First-principles data

At the rev-vdW-DF2//r2SCAN+rVV10 level, the reaction C2H5* → C2H5(g) (desorption of a radical) at a surface Ga atom on otherwise unpassivated GaAs(110) surface (a neighbouring As bears nothing, 1.35 nm² cell) (remark: not checked against measurements) shows a desorption energy of 1.23 eV.

At the rev-vdW-DF2//r2SCAN+rVV10 level, the reaction Cl* → Cl(g) (desorption of a radical) at a surface Ga atom on otherwise clean GaP(001)-2×4 with mixed dimers (a neighbouring P bears nothing, 2.36 nm² cell) (remark: not checked against measurements) shows a desorption energy of 2.73 eV.